Simulation summary

bare (0001) surface of α-Al2O3, C atom (bonded to H, 2 C and Ru; one of 8 alike) of intact adsorbed Ru(EtCp)2, areal coverage of 0.73 per square nanometer by HSE06 ΔSCF on r2SCAN+rVV10 geometries (remark: not checked against measurements) -> core-level C 1s binding-energy shift (relative to C bonded to H, 2 C and Ru in gaseous Ru(EtCp)2, 1.43, 1.43 and 2.18 Å from its heavy neighbours) 0.27 eV